Simulation summary

Ca2SnSe4 in Pbam, no. 55 was studied in r²SCAN+rVV10 shifted to the HSE06 gap, where its static refractive index n(0) equals 2.78, its high-frequency dielectric constant ε_∞ equals 7.74, its real refractive index (589 nm) equals 3.15, its long-wavelength birefringence equals 0.197, its birefringence at 589 nm equals 0.192 and its lowest photon energy with direct absorption coefficient α_dir ≥ 1 μm⁻¹ equals 1.32 eV.